{"formula": "MoOBr2 adsorbed on Mo(321)", "xc": "rev-vdW-DF2", "remark": "this method missed its lab check; a pose with a barely broken bond is lower; some starts fell apart, so it may be short-lived", "adsorption energy ΔE_ads (exothermic negative) [eV]": -6.45, "formation energy referenced to solid Mo and gas-phase HBr, H2O and H2 [eV]": -5.52}
{"formula": "(3-aminopropyl)triethoxysilane adsorbed on hydroxylated monoclinic HfO2(-111), with 2.3 terminal OH and 2.3 bridging OH per nm²", "case": "coverage 0.76 per nm², intact", "xc": "HSE06-D3//r2SCAN+rVV10", "remark": "not checked against measurements; partly dissociated, with a bond stretched by over 18%; a bond of the surface opens", "adsorbate binding energy Eb (more negative = stronger binding) [eV]": -2.99}